DFT results

fluorite-type Al2Cu; LDA; density of states within about 0.2 eV of the Fermi energy: 0.282 states/eV per atom; mean Fermi velocity ⟨vF⟩: 11.44 10⁵ m/s
(110)-oriented MgZrRuIn surface (P4mm), 4.6 Å thick film; PBEsol; density of states within about 0.2 eV of the Fermi energy: 0.701 states/eV per atom
(11-20)-oriented HfNbCN surface (R3m), 4.7 Å thick film; r2SCAN+rVV10 (remark: doubtful); density of states within about 0.2 eV of the Fermi energy: 0.398 states/eV per atom
TiPtSiGe (Pmc21), (010) surface, 13.1 Å film; PBE; density of states within about 0.2 eV of the Fermi energy: 0.691 states/eV per atom